Relaxed structures from a DFT study of a Si dangling bond (backed by three Si) near the interface of SiO2 on Si(001) (model 3)

They can include metastable forms and reference structures, such as a clean host or a free molecule. Learned potentials proposed many of the starting structures, and made any amorphous part.

A reaction's end (H8NO69Si133, net moment 1 μB), relaxed in r2SCAN:
211
Lattice="10.8886 0 0 0 10.8886 0 0.5359 0.1607 30.0152" pbc="T T T"
O 2.827 8.184 0.133
O 8.335 2.703 0.211
Si 4.417 4.115 0.644
Si 1.674 7.095 0.614
Si 1.3 1.292 0.745
Si 3.927 9.308 0.659
Si 7.259 1.579 0.774
Si 9.459 3.746 0.835
Si 9.24 9.18 0.901
Si 7.55 7.516 1.004
Si 2.84 5.419 1.85
Si 8.373 5.517 1.947
Si 2.852 0.047 1.976
Si 0.157 8.206 2.023
Si 5.564 8.253 2.009
Si 5.701 2.79 2.058
Si 8.302 0.016 2.151
Si 0.055 2.612 2.195
Si 4.247 1.406 3.332
Si 1.51 4.089 3.322
Si 4.228 6.77 3.288
Si 7.014 4.188 3.395
Si 9.732 6.799 3.39
Si 1.504 9.582 3.38
Si 6.853 9.603 3.455
Si 9.642 1.301 3.567
Si 2.872 2.749 4.688
Si 0.187 5.435 4.736
Si 5.58 5.479 4.724
Si 2.882 8.164 4.658
Si 8.296 8.178 4.681
Si 5.537 0.078 4.786
Si 8.304 2.775 4.774
Si 0.163 10.856 4.826
Si 1.521 1.39 6.095
Si 6.929 1.423 6.122
Si 4.225 4.104 6.075
Si 9.701 4.097 6.112
Si 1.535 6.825 6.071
Si 6.949 6.84 6.082
Si 4.194 9.535 6.079
Si 9.643 9.501 6.112
Si 2.878 5.468 7.444
Si 8.314 5.461 7.43
Si 0.143 8.153 7.436
Si 5.579 8.199 7.438
Si 2.851 10.898 7.446
Si 8.3 10.914 7.445
Si 0.156 2.728 7.466
Si 5.573 2.766 7.463
Si 4.211 1.386 8.789
Si 9.665 1.371 8.827
Si 1.522 4.093 8.807
Si 6.958 4.112 8.813
Si 4.234 6.832 8.82
Si 9.679 6.799 8.799
Si 1.483 9.534 8.8
Si 6.928 9.564 8.807
Si 8.299 8.166 10.12
Si 2.881 2.737 10.172
Si 8.3 2.742 10.189
Si 11.037 5.433 10.155
Si 5.606 5.468 10.175
Si 2.851 8.194 10.172
Si 5.557 10.941 10.154
Si 11.025 10.885 10.178
Si 1.524 1.363 11.519
Si 6.887 1.407 11.545
Si 4.255 4.098 11.538
Si 9.687 4.096 11.546
Si 1.51 6.781 11.516
Si 6.972 6.827 11.534
Si 9.632 9.505 11.496
Si 4.2 9.597 11.522
Si 10.967 8.094 12.83
Si 5.587 8.231 12.818
Si 8.221 10.851 12.811
Si 11.065 2.715 12.865
Si 2.915 5.459 12.892
Si 8.33 5.461 12.92
Si 2.858 10.932 12.949
Si 5.572 2.781 12.987
Si 9.603 1.319 14.073
Si 1.436 9.441 14.127
Si 1.571 4.062 14.231
Si 4.287 6.899 14.206
Si 6.978 4.165 14.345
Si 9.671 6.798 14.333
Si 6.894 9.533 14.26
Si 4.21 1.417 14.385
Si 10.89 10.755 15.387
Si 8.383 2.681 15.539
Si 2.818 8.181 15.522
Si 11.108 5.395 15.595
Si 8.271 8.201 15.647
Si 5.77 5.762 15.652
Si 5.587 10.908 15.683
Si 3.054 2.98 15.763
O 1.075 0.89 16.093
Si 10.116 3.651 16.789
Si 7.272 1.155 16.933
Si 4.223 4.636 16.87
Si 1.796 6.568 16.894
Si 4.005 9.634 16.894
Si 9.411 9.764 16.915
Si 0.828 2.009 17.236
O 2.343 2.608 17.258
Si 6.917 7.133 17.256
O 3.021 5.617 17.435
O 8.354 10.913 17.45
H 3.1 10.563 17.629
O 6.753 1.996 18.238
O 5.016 4.015 18.153
H 9.718 4.025 18.16
O 1.078 7.212 18.209
O 9.995 9.002 18.251
Si 5.377 8.529 18.384
O 11.198 1.2 18.543
Si 6.309 3.406 18.892
O 7.555 4.454 18.927
O 9.56 6.437 18.96
Si 10.62 7.675 18.957
Si 7.982 6.024 19.131
O 5.989 9.807 19.249
O 4.77 7.505 19.535
Si 10.91 1.216 20.126
O 5.835 3.119 20.398
O 9.319 1.15 20.489
O 11.046 8.107 20.46
O 0.65 2.586 20.679
O 7.714 6.327 20.726
Si 5.647 10.384 20.727
O 0.695 10.759 20.749
O 4.663 0.774 20.768
O 3.244 2.937 21.029
Si 4.559 7.65 21.138
Si 4.712 2.325 21.236
O 1.578 4.947 21.395
Si 10.934 9.421 21.395
O 7.031 10.869 21.384
O 3.033 7.246 21.491
O 4.917 9.183 21.549
Si 8.592 0.228 21.618
Si 1.766 3.327 21.568
O 9.353 9.689 21.652
O 5.508 6.66 21.991
Si 7.009 6.096 22.169
Si 2.316 6.054 22.313
O 6.998 4.535 22.634
O 5.211 2.503 22.774
O 0.789 9.157 22.8
O 8.749 0.95 23.051
O 1.494 2.816 23.075
O 3.453 5.217 23.111
O 1.326 6.673 23.427
O 7.708 6.946 23.368
Si 6.211 3.482 23.593
H 1.975 3.206 23.813
Si 0.665 8.046 23.96
O 10.015 7.748 24.277
Si 8.088 1.182 24.494
O 7.21 2.542 24.454
Si 3.914 5.086 24.64
O 5.349 4.358 24.652
Si 8.583 7.194 24.701
O 7.179 10.77 24.905
O 2.766 4.153 25.316
O 4.021 6.544 25.321
O 1.367 8.579 25.298
O 9.31 1.381 25.533
O 8.748 5.781 25.504
O 7.938 8.321 25.698
O 5.425 8.804 25.727
Si 6.871 9.534 25.91
H 2.8 10.576 25.913
O 0.751 2.653 26.154
Si 4.523 7.628 26.41
Si 2.125 9.397 26.466
Si 10.159 2.178 26.644
Si 2.019 3.545 26.613
O 9.353 3.557 26.975
Si 8.979 5.126 26.964
O 3.243 8.361 27.073
O 3.076 2.592 27.377
O 5.269 4.079 27.385
O 6.935 10.157 27.42
O 1.594 4.793 27.538
O 5.406 6.784 27.502
O 1.057 9.882 27.585
O 10.135 5.995 27.734
O 5.328 1.387 27.756
O 7.586 5.32 27.784
O 10.352 1.141 27.877
Si 4.536 2.769 28.035
Si 5.987 5.364 28.057
Si 6.155 0.206 28.509
Si 0.574 5.508 28.571
Si 11.029 10.74 28.611
H 8.034 6.904 28.653
H 8.365 8.518 28.751
H 6.813 7.975 28.894
N 7.781 7.767 29.136
O 1.371 6.71 29.299
O 9.915 9.739 29.269
O 5.156 10.107 29.312
O 7.219 0.923 29.479
O 4.428 3.107 29.609
O 10.941 4.397 29.605
O 5.78 5.337 29.665
H 2.35 2.411 29.779
O 0.995 0.34 29.88

A reaction's end (H8NO69Si133, net moment 1 μB), relaxed in r2SCAN:
211
Lattice="10.8886 0 0 0 10.8886 0 0.5359 0.1607 30.0152" pbc="T T T"
O 2.811 8.196 0.133
O 8.361 2.645 0.201
Si 4.427 4.149 0.638
Si 1.666 7.098 0.599
Si 7.352 7.801 0.596
Si 3.907 9.339 0.622
Si 7.256 1.546 0.75
Si 1.355 1.302 0.762
Si 9.502 3.657 0.833
Si 9.242 9.213 0.772
H 7.706 6.268 1.076
Si 2.827 5.416 1.852
Si 2.852 0.025 1.996
Si 5.697 2.772 2.039
Si 0.116 8.204 1.978
Si 5.527 8.28 1.972
Si 8.315 10.881 2.13
Si 0.077 2.559 2.211
Si 8.471 5.237 2.158
Si 4.249 1.392 3.334
Si 1.492 4.085 3.323
Si 4.235 6.755 3.268
Si 9.712 6.801 3.38
Si 1.476 9.555 3.368
Si 6.849 9.588 3.427
Si 6.979 4.064 3.493
Si 9.628 1.277 3.574
Si 2.865 2.739 4.694
Si 0.157 5.43 4.737
Si 5.561 5.453 4.734
Si 2.873 8.14 4.652
Si 8.269 8.168 4.691
Si 5.542 0.05 4.787
Si 0.15 10.83 4.831
Si 8.292 2.702 4.853
Si 1.514 1.368 6.095
Si 4.215 4.082 6.092
Si 9.691 4.078 6.126
Si 1.53 6.797 6.076
Si 6.936 6.811 6.09
Si 4.188 9.511 6.074
Si 9.636 9.475 6.122
Si 6.92 1.355 6.178
Si 8.304 5.439 7.447
Si 0.139 8.128 7.446
Si 5.568 8.175 7.446
Si 2.847 10.877 7.449
Si 0.153 2.707 7.476
Si 5.564 2.74 7.482
Si 2.869 5.441 7.462
Si 8.298 10.859 7.488
Si 9.661 1.35 8.84
Si 4.2 1.363 8.803
Si 1.514 4.069 8.824
Si 6.949 4.09 8.828
Si 4.226 6.81 8.832
Si 9.673 6.777 8.812
Si 1.476 9.516 8.807
Si 6.916 9.522 8.836
Si 8.293 8.135 10.146
Si 2.875 2.716 10.19
Si 8.295 2.723 10.201
Si 5.599 5.449 10.191
Si 11.03 5.412 10.17
Si 2.844 8.177 10.182
Si 5.549 10.919 10.168
Si 11.023 10.867 10.191
Si 1.519 1.344 11.536
Si 1.504 6.764 11.526
Si 9.627 9.488 11.508
Si 4.192 9.578 11.536
Si 6.88 1.39 11.554
Si 4.249 4.081 11.552
Si 9.68 4.078 11.561
Si 6.965 6.801 11.557
Si 10.963 8.078 12.84
Si 5.582 8.215 12.831
Si 8.215 10.836 12.819
Si 11.061 2.7 12.879
Si 2.91 5.445 12.904
Si 8.326 5.442 12.939
Si 5.57 2.767 12.998
Si 2.854 10.915 12.964
Si 9.595 1.306 14.08
Si 1.432 9.424 14.139
Si 1.565 4.052 14.243
Si 4.281 6.886 14.219
Si 9.667 6.786 14.345
Si 6.889 9.522 14.269
Si 4.208 1.406 14.392
Si 6.973 4.151 14.362
Si 10.888 10.747 15.392
Si 8.383 2.67 15.55
Si 2.816 8.169 15.536
Si 11.105 5.387 15.61
Si 5.769 5.757 15.665
Si 8.271 8.196 15.654
Si 5.586 10.902 15.693
Si 3.057 2.973 15.768
O 1.077 0.893 16.074
Si 10.116 3.64 16.801
Si 7.271 1.148 16.945
Si 4.223 4.629 16.882
Si 1.794 6.559 16.91
Si 4 9.633 16.9
Si 9.412 9.76 16.922
Si 0.833 2 17.232
O 2.348 2.597 17.26
Si 6.915 7.137 17.263
O 3.017 5.605 17.447
O 8.351 10.904 17.457
H 3.09 10.563 17.626
O 6.759 1.996 18.246
O 5.016 4.005 18.161
H 9.717 4.007 18.173
O 1.08 7.208 18.224
O 9.996 8.996 18.254
Si 5.376 8.539 18.391
O 11.206 1.176 18.528
Si 6.314 3.406 18.901
O 7.555 4.461 18.929
O 9.561 6.434 18.959
Si 10.618 7.673 18.967
Si 7.981 6.03 19.135
O 5.987 9.818 19.251
O 4.765 7.515 19.534
Si 10.92 1.213 20.113
O 5.847 3.122 20.406
O 9.328 1.149 20.463
O 11.033 8.111 20.469
O 0.663 2.588 20.648
O 7.71 6.351 20.723
Si 5.655 10.393 20.735
O 0.706 10.761 20.743
O 4.671 0.784 20.782
O 3.252 2.946 21.018
Si 4.553 7.661 21.139
Si 4.718 2.337 21.245
O 1.579 4.952 21.37
Si 10.942 9.431 21.402
O 7.045 10.874 21.381
Si 1.77 3.333 21.547
O 3.026 7.257 21.485
Si 8.603 0.253 21.614
O 4.919 9.192 21.55
O 9.367 9.716 21.678
O 5.5 6.667 21.985
Si 7.005 6.12 22.169
Si 2.312 6.055 22.299
O 7 4.558 22.621
O 5.209 2.529 22.782
O 0.814 9.162 22.794
O 8.763 1.022 23.021
O 1.489 2.821 23.052
O 3.447 5.215 23.095
O 1.315 6.666 23.41
O 7.691 6.976 23.367
Si 6.213 3.516 23.591
H 1.96 3.21 23.796
Si 0.663 8.042 23.945
O 10.008 7.759 24.236
O 7.219 2.59 24.449
Si 8.095 1.229 24.468
O 5.354 4.398 24.646
Si 3.912 5.111 24.628
Si 8.572 7.241 24.697
O 7.173 10.813 24.818
O 2.776 4.178 25.316
O 3.999 6.581 25.282
O 1.354 8.562 25.292
O 9.304 1.417 25.525
O 8.72 5.853 25.532
O 5.432 8.816 25.636
O 7.952 8.407 25.659
H 2.828 10.577 25.737
Si 6.852 9.592 25.839
O 0.755 2.691 26.098
Si 4.528 7.665 26.357
Si 2.156 9.444 26.381
Si 10.161 2.244 26.611
Si 2.012 3.572 26.602
O 9.373 3.623 26.949
Si 8.951 5.191 26.993
O 3.271 8.432 27.027
O 6.857 10.258 27.32
O 3.051 2.625 27.399
O 5.206 4.166 27.399
O 1.568 4.807 27.535
O 5.39 6.828 27.464
O 1.127 10.011 27.493
O 5.33 1.466 27.747
O 10.129 6.035 27.75
O 7.559 5.289 27.794
O 10.387 1.232 27.861
Si 4.522 2.83 28.032
Si 5.986 5.431 28.066
H 8.309 8.395 28.331
Si 6.12 0.241 28.47
H 6.697 7.954 28.517
Si 11.106 10.833 28.545
Si 0.554 5.525 28.566
N 7.593 8.063 28.958
O 10.017 9.815 29.195
O 1.375 6.718 29.288
O 5.077 10.184 29.278
O 7.204 0.9 29.467
O 4.45 3.131 29.619
O 10.933 4.432 29.631
O 5.742 5.404 29.676
O 1.095 0.405 29.808
H 2.417 2.504 29.893

A reaction's end (H8NO69Si133, net moment 1 μB), relaxed in r2SCAN:
211
Lattice="10.8886 0 0 0 10.8886 0 0.5359 0.1607 30.0152" pbc="T T T"
O 2.825 8.184 0.133
O 8.333 2.702 0.212
Si 4.417 4.114 0.644
Si 1.672 7.095 0.614
Si 1.298 1.292 0.745
Si 3.925 9.308 0.658
Si 7.257 1.578 0.774
Si 9.457 3.745 0.835
Si 9.238 9.179 0.9
Si 7.547 7.515 1.004
Si 2.839 5.419 1.85
Si 8.371 5.517 1.947
Si 2.85 0.047 1.975
Si 0.155 8.206 2.023
Si 5.562 8.254 2.009
Si 5.699 2.789 2.058
Si 8.301 0.015 2.151
Si 0.054 2.612 2.195
Si 4.245 1.405 3.333
Si 1.509 4.089 3.322
Si 4.227 6.769 3.288
Si 7.013 4.187 3.395
Si 9.73 6.798 3.39
Si 1.503 9.582 3.379
Si 6.852 9.602 3.455
Si 9.64 1.3 3.567
Si 2.871 2.748 4.688
Si 0.186 5.434 4.736
Si 5.579 5.479 4.724
Si 2.881 8.164 4.658
Si 8.295 8.178 4.681
Si 5.536 0.077 4.787
Si 8.304 2.775 4.775
Si 0.162 10.856 4.826
Si 1.521 1.389 6.095
Si 6.928 1.423 6.123
Si 4.225 4.104 6.075
Si 9.7 4.096 6.112
Si 1.535 6.825 6.071
Si 6.948 6.84 6.083
Si 4.194 9.535 6.079
Si 9.643 9.5 6.112
Si 2.878 5.468 7.444
Si 8.314 5.46 7.43
Si 0.143 8.152 7.436
Si 5.578 8.199 7.438
Si 2.851 10.898 7.446
Si 8.3 10.913 7.445
Si 0.155 2.728 7.466
Si 5.572 2.766 7.464
Si 4.211 1.386 8.789
Si 9.665 1.371 8.828
Si 1.522 4.092 8.807
Si 6.958 4.111 8.814
Si 4.234 6.832 8.82
Si 9.679 6.798 8.799
Si 1.482 9.534 8.8
Si 6.928 9.563 8.807
Si 8.299 8.166 10.12
Si 2.882 2.737 10.172
Si 8.3 2.742 10.189
Si 11.038 5.433 10.156
Si 5.607 5.468 10.176
Si 2.851 8.194 10.172
Si 5.558 10.941 10.155
Si 11.026 10.885 10.178
Si 1.525 1.363 11.519
Si 6.887 1.408 11.545
Si 4.256 4.098 11.538
Si 9.687 4.096 11.546
Si 1.511 6.781 11.516
Si 6.972 6.827 11.534
Si 9.632 9.505 11.495
Si 4.2 9.597 11.523
Si 10.967 8.094 12.83
Si 5.587 8.231 12.818
Si 8.221 10.851 12.811
Si 11.066 2.715 12.865
Si 2.915 5.459 12.892
Si 8.331 5.462 12.921
Si 2.858 10.933 12.949
Si 5.572 2.781 12.987
Si 9.604 1.319 14.073
Si 1.437 9.441 14.127
Si 1.571 4.062 14.231
Si 4.287 6.899 14.206
Si 6.979 4.165 14.345
Si 9.671 6.799 14.333
Si 6.894 9.533 14.26
Si 4.211 1.417 14.384
Si 10.89 10.755 15.387
Si 8.384 2.682 15.539
Si 2.818 8.181 15.522
Si 11.109 5.396 15.595
Si 8.271 8.202 15.647
Si 5.771 5.763 15.652
Si 5.588 10.909 15.683
Si 3.054 2.98 15.763
O 1.076 0.89 16.092
Si 10.117 3.651 16.79
Si 7.273 1.155 16.933
Si 4.223 4.636 16.871
Si 1.797 6.568 16.894
Si 4.006 9.634 16.894
Si 9.412 9.765 16.914
Si 0.829 2.01 17.236
O 2.344 2.609 17.258
Si 6.917 7.134 17.256
O 3.021 5.617 17.435
O 8.355 10.914 17.45
H 3.1 10.563 17.629
O 6.754 1.997 18.237
O 5.016 4.015 18.153
H 9.72 4.025 18.16
O 1.079 7.212 18.209
O 9.995 9.002 18.251
Si 5.377 8.53 18.384
O 11.199 1.2 18.543
Si 6.31 3.407 18.892
O 7.556 4.455 18.926
O 9.561 6.438 18.96
Si 10.62 7.676 18.956
Si 7.983 6.025 19.13
O 5.989 9.807 19.248
O 4.769 7.507 19.534
Si 10.912 1.217 20.126
O 5.837 3.12 20.397
O 9.321 1.151 20.49
O 11.047 8.107 20.46
O 0.652 2.587 20.677
O 7.714 6.327 20.725
Si 5.647 10.386 20.727
O 0.696 10.76 20.749
O 4.663 0.776 20.766
O 3.247 2.94 21.025
Si 4.559 7.652 21.138
Si 4.713 2.327 21.234
O 1.578 4.948 21.395
Si 10.935 9.421 21.395
O 7.032 10.871 21.382
O 3.033 7.248 21.491
O 4.917 9.185 21.549
Si 8.593 0.229 21.617
Si 1.769 3.328 21.565
O 9.353 9.69 21.651
O 5.508 6.661 21.99
Si 7.008 6.097 22.168
Si 2.317 6.055 22.313
O 6.997 4.537 22.634
O 5.211 2.504 22.772
O 0.788 9.158 22.8
O 8.749 0.949 23.051
O 1.499 2.814 23.072
O 3.454 5.218 23.111
O 1.327 6.674 23.427
O 7.708 6.947 23.367
Si 6.211 3.482 23.593
H 1.979 3.204 23.81
Si 0.665 8.047 23.96
O 10.015 7.747 24.277
Si 8.088 1.182 24.494
O 7.209 2.542 24.453
Si 3.914 5.086 24.641
O 5.348 4.357 24.653
Si 8.582 7.195 24.701
O 7.178 10.77 24.905
O 2.764 4.155 25.316
O 4.022 6.544 25.321
O 1.365 8.581 25.298
O 9.31 1.382 25.533
O 8.746 5.782 25.504
O 7.937 8.322 25.698
O 5.425 8.804 25.728
Si 6.871 9.534 25.91
H 2.799 10.576 25.914
O 0.75 2.653 26.154
Si 4.523 7.628 26.41
Si 2.125 9.397 26.467
Si 10.158 2.178 26.644
Si 2.017 3.545 26.613
O 9.352 3.558 26.974
Si 8.977 5.127 26.964
O 3.243 8.361 27.073
O 3.075 2.593 27.376
O 5.268 4.079 27.384
O 6.935 10.157 27.421
O 1.592 4.793 27.539
O 5.405 6.785 27.503
O 1.057 9.883 27.587
O 10.134 5.996 27.734
O 5.328 1.388 27.755
O 7.585 5.319 27.784
O 10.351 1.141 27.877
Si 4.535 2.768 28.035
Si 5.986 5.363 28.057
Si 6.154 0.206 28.509
Si 0.572 5.508 28.571
Si 11.027 10.74 28.611
H 8.036 6.902 28.656
H 8.356 8.517 28.749
H 6.807 7.964 28.893
N 7.777 7.764 29.136
O 1.369 6.709 29.299
O 9.913 9.738 29.268
O 5.153 10.107 29.311
O 7.217 0.922 29.48
O 4.427 3.106 29.609
O 10.939 4.398 29.605
O 5.78 5.336 29.665
H 2.347 2.411 29.779
O 0.991 0.34 29.882

A reaction's end (H8NO69Si133, net moment 1 μB), relaxed in r2SCAN:
211
Lattice="10.8886 0 0 0 10.8886 0 0.5359 0.1607 30.0152" pbc="T T T"
O 2.839 8.185 0.139
O 8.346 2.681 0.225
H 9.188 7.479 0.274
Si 4.433 4.095 0.636
Si 1.697 7.081 0.6
Si 3.933 9.32 0.643
Si 1.312 1.319 0.74
Si 7.27 1.545 0.75
Si 9.448 3.756 0.827
Si 7.425 7.401 0.822
Si 9.288 9.048 0.761
Si 2.84 5.39 1.848
Si 8.322 5.501 1.94
Si 2.847 0.051 1.979
Si 0.187 8.199 2.014
Si 5.535 8.217 2.007
Si 5.713 2.762 2.059
Si 8.296 10.811 2.081
Si 10.921 2.604 2.196
Si 4.249 1.395 3.336
Si 1.489 4.081 3.322
Si 4.203 6.749 3.296
Si 9.703 6.805 3.347
Si 7.003 4.165 3.406
Si 1.5 9.582 3.384
Si 6.841 9.568 3.425
Si 9.612 1.248 3.521
Si 2.862 2.741 4.696
Si 0.157 5.438 4.723
Si 5.566 5.463 4.733
Si 2.862 8.149 4.676
Si 8.285 8.167 4.692
Si 5.542 0.051 4.78
Si 8.296 2.733 4.774
Si 0.144 10.849 4.825
Si 1.508 1.378 6.096
Si 6.918 1.399 6.13
Si 4.213 4.094 6.086
Si 9.689 4.078 6.102
Si 1.506 6.813 6.077
Si 6.937 6.823 6.088
Si 4.19 9.52 6.082
Si 9.633 9.493 6.119
Si 8.303 5.441 7.434
Si 5.571 8.185 7.45
Si 2.841 10.885 7.449
Si 0.147 2.721 7.472
Si 5.562 2.751 7.472
Si 2.86 5.458 7.453
Si 11.015 8.144 7.452
Si 8.291 10.9 7.462
Si 4.199 1.373 8.796
Si 9.657 1.364 8.836
Si 1.511 4.082 8.818
Si 6.947 4.098 8.822
Si 4.221 6.821 8.828
Si 9.666 6.783 8.807
Si 1.474 9.525 8.809
Si 6.917 9.55 8.821
Si 8.288 8.152 10.132
Si 2.872 2.727 10.182
Si 8.292 2.733 10.199
Si 11.027 5.423 10.167
Si 5.596 5.457 10.184
Si 2.842 8.186 10.182
Si 5.547 10.931 10.165
Si 11.018 10.878 10.187
Si 1.516 1.355 11.529
Si 4.247 4.089 11.548
Si 1.501 6.773 11.525
Si 6.961 6.816 11.545
Si 9.624 9.496 11.502
Si 4.191 9.587 11.533
Si 6.878 1.399 11.553
Si 9.677 4.088 11.557
Si 10.96 8.087 12.838
Si 5.579 8.223 12.828
Si 8.212 10.843 12.817
Si 11.058 2.708 12.875
Si 2.908 5.452 12.901
Si 8.322 5.454 12.931
Si 5.566 2.775 12.996
Si 2.851 10.925 12.959
Si 9.594 1.312 14.078
Si 1.43 9.433 14.136
Si 1.564 4.057 14.24
Si 4.28 6.891 14.216
Si 9.664 6.793 14.342
Si 6.887 9.527 14.267
Si 4.205 1.411 14.391
Si 6.971 4.16 14.356
Si 10.885 10.752 15.392
Si 8.379 2.676 15.545
Si 2.814 8.175 15.53
Si 11.102 5.392 15.604
Si 5.766 5.761 15.663
Si 8.267 8.199 15.653
Si 5.582 10.904 15.69
Si 3.052 2.976 15.768
O 1.072 0.894 16.083
Si 10.113 3.645 16.797
Si 7.267 1.152 16.94
Si 4.22 4.632 16.88
Si 1.792 6.564 16.902
Si 3.999 9.632 16.899
Si 9.409 9.762 16.921
Si 0.827 2.005 17.237
O 2.342 2.603 17.26
Si 6.915 7.135 17.263
O 3.015 5.611 17.44
O 8.349 10.91 17.453
H 3.089 10.563 17.626
O 6.75 1.996 18.24
O 5.013 4.01 18.161
H 9.714 4.017 18.167
O 1.077 7.213 18.214
O 9.992 8.999 18.254
Si 5.375 8.534 18.39
O 11.198 1.188 18.537
Si 6.309 3.406 18.9
O 7.554 4.456 18.922
O 9.561 6.434 18.954
Si 10.618 7.674 18.964
Si 7.983 6.024 19.136
O 5.986 9.814 19.247
O 4.769 7.508 19.533
Si 10.92 1.213 20.124
O 5.845 3.119 20.405
O 9.329 1.148 20.484
O 11.041 8.108 20.464
O 0.666 2.584 20.663
O 7.718 6.331 20.726
Si 5.655 10.386 20.734
O 0.708 10.757 20.742
O 4.674 0.778 20.779
O 3.255 2.939 21.027
Si 4.56 7.651 21.14
Si 4.721 2.329 21.249
O 1.583 4.947 21.386
Si 10.947 9.424 21.402
O 7.046 10.863 21.379
O 3.034 7.246 21.486
O 4.923 9.183 21.548
Si 8.604 0.237 21.624
Si 1.775 3.328 21.562
O 9.37 9.701 21.671
O 5.51 6.658 21.983
Si 7.012 6.102 22.173
Si 2.323 6.05 22.311
O 7.004 4.541 22.63
O 5.219 2.512 22.783
O 0.819 9.156 22.793
O 8.754 0.982 23.042
O 1.497 2.814 23.066
O 3.461 5.21 23.101
O 1.334 6.668 23.424
O 7.703 6.957 23.367
Si 6.219 3.496 23.601
H 1.97 3.201 23.81
Si 0.672 8.043 23.952
O 10.016 7.754 24.234
Si 8.098 1.202 24.493
O 7.22 2.562 24.46
Si 3.922 5.102 24.636
O 5.358 4.376 24.655
Si 8.589 7.213 24.696
O 7.188 10.788 24.882
O 2.777 4.17 25.315
O 4.014 6.572 25.288
O 1.356 8.572 25.298
O 9.323 1.402 25.528
O 8.755 5.815 25.511
O 7.961 8.357 25.677
O 5.441 8.804 25.682
H 2.813 10.579 25.817
Si 6.875 9.549 25.887
O 0.78 2.655 26.118
Si 4.534 7.642 26.385
Si 2.146 9.423 26.423
Si 10.181 2.215 26.622
Si 2.03 3.554 26.607
O 9.405 3.6 26.956
Si 8.976 5.163 26.978
O 3.263 8.401 27.045
O 3.083 2.611 27.387
O 5.247 4.142 27.421
O 6.904 10.181 27.387
O 1.584 4.788 27.54
O 5.384 6.798 27.485
O 1.103 9.951 27.544
O 5.34 1.421 27.727
O 10.148 6.028 27.732
O 7.583 5.257 27.77
O 10.38 1.195 27.871
Si 4.553 2.803 28.026
Si 6.019 5.426 28.087
Si 6.147 0.226 28.478
H 8.252 7.889 28.484
Si 0.571 5.523 28.561
Si 11.068 10.79 28.575
H 6.675 8.184 28.939
N 7.546 7.748 29.191
O 9.96 9.794 29.223
O 1.402 6.707 29.289
O 5.134 10.156 29.31
O 7.215 0.939 29.449
O 4.457 3.073 29.62
O 10.937 4.428 29.619
O 5.766 5.343 29.695
O 1.052 0.375 29.841
H 2.373 2.482 29.826
